Computed values

Within RPBE-D3//r²SCAN+rVV10, HCHO adsorbed on the clean, buckled-dimer Si(100)-p(2×2) surface (non-dissociative adsorption, θ = 0.85 nm⁻²) (remark: the same calculation in r2SCAN+rVV10 missed its lab check) is found to have an adsorption energy, negative when adsorption is favourable of -2.05 eV.
the gas-phase dissociative ionization e⁻ + InCl(NMe2) → In(NMe2)⁺ + Cl + 2 e⁻ was studied in B2GP-PLYP-D3(BJ)//ωB97X-D3(BJ) (remark: not checked against measurements), where its thermochemical threshold E$_{th}$(0 K) equals 9.23 eV.
Within B2GP-PLYP-D3(BJ)//ωB97X-D3(BJ), the gas-phase dissociation EtSH → CH3CHSH + H (parent molecule: ethanethiol) (remark: not checked against measurements) is found to have a D_0 of 3.88 eV.
An O atom (bonded to 1 In and 3 Zn; 2.70 Å from the defect) at interstitial H (charge -1; as a hydroxyl; nearest metals In at 2.3 Å, Zn at 2.4 Å, Zn at 2.6 Å, In at 2.7 Å and Zn at 2.7 Å) in non-crystalline In-Zn oxide of metal composition In:Zn = 1:3 was studied in LAK on r²SCAN geometries (remark: such values missed their lab check; a learned potential made the glass; it may ionize in a larger cell; metals trap two of the electrons, and in HSE06 such forms are almost never as stable as charge +1), where its C_Q (e²qQ/h) of ¹⁷O equals -1.63 MHz.